| crystal | space group | functional | formation energy [eV/atom] |
|---|---|---|---|
| Cu2InBTe4 | I-4 | DFT (r2SCAN) | -0.10 |